First-principles data

Within DFT (r2SCAN), hexagonal LaHg2 (P6/mmm, No. 191) is found to have a ΔEf of -0.58 eV atom⁻¹. Within DFT-PBEsol, RbHoS2 (R-3m) (remark: not the ground state) is found to have a ΔEf of -1.84 eV atom⁻¹. A two-dimensional structure of monoclinic ordered W0.75Mo0.25STe (Cm, No. 8) (1 layer) was studied in MACE-MPA-0 (machine-learned potential) (remark: doubtful: it includes the strain energy of another functional's geometry), where its ΔEf equals -0.44 eV atom⁻¹. orthorhombic VSnS4 (Imma, No. 74) was studied in hybrid DFT (HSE06) (remark: doubtful: it includes the strain energy of another functional's geometry), where its ΔEf equals -0.66 eV atom⁻¹. Within DFT (LDA), tetragonal Ba2CuSi2O7 (P-42_1m, No. 113) (remark: doubtful: it includes the strain energy of another functional's geometry) is found to have a ΔEf of -2.89 eV atom⁻¹. orthorhombic KNaPdS2 (Cmc2_1, No. 36) was studied in DFT (LDA) (remark: doubtful: it includes the strain energy of another functional's geometry), where its ΔEf equals -0.98 eV atom⁻¹. Within PET-OMAD-S (machine-learned potential), cubic Pd4MgAl3 (Im-3m, No. 229) is found to have a ΔEf of -0.86 eV atom⁻¹. rhombohedral Mo4C3 (R3m, No. 160) was studied in SevenNet-0 (machine-learned potential), where its ΔEf equals -0.06 eV atom⁻¹.